We ran r2SCAN+rVV10 on a surface O atom (bonded to 3 Y, and to Hf of the adsorbate; 0.3 Å below the adsorbate-free surface's top heavy atom; one of 3 alike) beside reacted HfCl4 (split into Cl3Hf (on O and Y) and Cl (on Y)) on bare bixbyite Y2O3(111) (coverage 0.52 per nm²) (remark: other products may be lower) and found that its shortest O-Y bond distance is 2.29 angstrom, its maximum O–Y bond length is 2.55 angstrom and its O–Hf bond length to the adsorbate is 2.05 angstrom.